Simulation summary

Q: What does SCAN+rVV10 give for a Sc atom occupying a Bi lattice site in eulytite (bismuth orthosilicate) (1 in every 8 substituted)?
A: The energy of substitution is -5.89 eV.

Q: What does WC give for an indium phosphide(001) slab (P4₂/mnm) (18.7 Å slab)?
A: The calculated min. direct gap is 0.680 eV.
When bulk InP (zinc blende, F-43m) is measured, the band gap is 1.34 eV (300 K).

Q: What does DFT-r2SCAN give for a Mo atom occupying a Ta lattice site in beta-ditantalum nitride (1 in every 18 substituted)?
A: The density of states within about 0.4 eV of the Fermi energy is 0.382 states/eV per atom.

Task: estimate the MACE-MPA-0 (machine-learned potential) result for a Fe atom occupying a Cu lattice site in CuPt₇ (Fm3̄m) (1 in every 4 substituted).
Answer: energy of substitution -0.42 eV

Task: estimate the DFT-HSE06 result for a Co₅Fe₃(112̄0) slab (P3m1) (3.7 Å slab) (remark: doubtful: it includes the strain energy of another functional's geometry).
Answer: specific surface energy 1.29 J/m²

Q: What does DFT-HSE06 give for a Cu atom occupying an In lattice site in InSiTe₃ (P3̄1m) (1 in every 6 substituted) (remark: doubtful: it includes the strain energy of another functional's geometry)?
A: The energy of substitution is 2.09 eV.

Q: What does vdW-DF3-opt1 give for Ge₂Se₃SnY₆ (P1̄)?
A: The density of states within about 0.4 eV of the Fermi energy is 0.283 states/eV per atom.

Task: estimate the r2SCAN+rVV10 result for a 2D sheet of Co₂Se₃Ti (P2₁/m) (1-layer).
Answer: cleavage energy 0.33 J/m²

Task: estimate the DFT-PBEsol result for a GeLaNPd(100) slab (P4/nmm) (5.9 Å slab).
Answer: density of states within about 0.2 eV of the Fermi energy 0.420 states/eV per atom

Task: estimate the r2SCAN+SOC result for ε-Fe2N-type ditungsten carbide.
Answer: density of states within about 0.4 eV of the Fermi energy 0.523 states/eV per atom

Task: estimate the rVV10 result for a 2D sheet of HfS₃Te₃Zr₂ (P1) (1-layer).
Answer: cleavage energy 0.38 J/m²

Task: estimate the PET-OMAD-S (machine-learned potential) result for a hexagonal Pt₃Zr(0001) slab (20.8 Å slab).
Answer: specific surface energy 1.85 J/m²